Relaxed structures from a DFT study of the gas-phase ligand exchange Ir(Me-amd)(CO)2 + Zn(C2H5)2 → Ir(C2H5)(CO)2 + Zn(Me-amd)(C2H5); Me-amd: N,N'-dimethylacetamidinate

They can include metastable forms and fragments. Learned potentials proposed many of the starting structures.

The products' complex (10 C, 19 H, 1 Ir, 2 N, 2 O and 1 Zn atoms, singlet), relaxed in ωB97X-D3(BJ):
35
pbc="F F F"
Ir -1.161 0.427 1.027
C -2.422 -1.938 -0.318
H -2.072 -2.98 -0.224
H -3.166 -1.886 -1.132
H -2.947 -1.692 0.617
N -1.328 -0.992 -0.497
C -0.523 -1.052 -1.541
C -0.684 -2.132 -2.585
H 0.234 -2.737 -2.639
H -0.831 -1.678 -3.576
H -1.526 -2.801 -2.384
N 0.448 -0.156 -1.686
C 1.347 -0.244 -2.829
H 0.822 -0.137 -3.794
H 1.915 -1.191 -2.856
H 2.08 0.573 -2.766
C -0.867 1.598 2.444
O -0.664 2.295 3.33
C -2.56 1.475 0.227
O -3.342 2.131 -0.288
Zn 0.795 1.231 -0.331
C 0.428 -0.779 1.76
H 0.939 -1.289 0.924
H 1.21 -0.232 2.313
C -0.185 -1.84 2.688
H 0.578 -2.542 3.068
H -0.673 -1.386 3.567
H -0.948 -2.447 2.172
C 2.106 2.672 -0.041
H 3.118 2.242 -0.158
H 2.008 3.409 -0.859
C 1.993 3.379 1.316
H 1.011 3.864 1.443
H 2.105 2.673 2.155
H 2.759 4.164 1.45

The reactants' complex (10 C, 19 H, 1 Ir, 2 N, 2 O and 1 Zn atoms, singlet), relaxed in ωB97X-D3(BJ):
35
pbc="F F F"
Ir -0.839 1.29 -0.778
C -2.836 0.144 1.594
H -3.043 0.531 2.604
H -2.824 -0.958 1.632
H -3.667 0.449 0.943
N -1.601 0.661 1.052
C -0.486 0.887 1.712
C -0.278 0.782 3.19
H 0.054 1.749 3.597
H 0.513 0.043 3.391
H -1.191 0.469 3.71
N 0.485 1.218 0.842
C 1.713 1.877 1.237
H 2.408 1.868 0.387
H 1.547 2.928 1.534
H 2.205 1.352 2.072
C -2.29 1.082 -1.926
O -3.203 0.92 -2.598
C 0.188 1.99 -2.169
O 0.822 2.456 -2.999
Zn 0.973 -0.885 -0.564
C 2.55 -0.251 -1.582
H 2.661 0.847 -1.535
H 3.457 -0.653 -1.093
C 2.529 -0.697 -3.054
H 2.48 -1.796 -3.145
H 1.652 -0.297 -3.591
H 3.422 -0.368 -3.615
C -0.226 -2.225 0.268
H -0.496 -1.902 1.29
H 0.347 -3.162 0.403
C -1.5 -2.529 -0.534
H -2.149 -3.281 -0.047
H -2.112 -1.624 -0.688
H -1.264 -2.916 -1.539
